First-principles data

## tetragonal Nb5Ir4Ga (space group P4/mmm)
r²SCAN results
average Bader charge of Nb: 1.11 e
average Bader charge of Ir: -1.23 e
average Bader charge of Ga: -0.65 e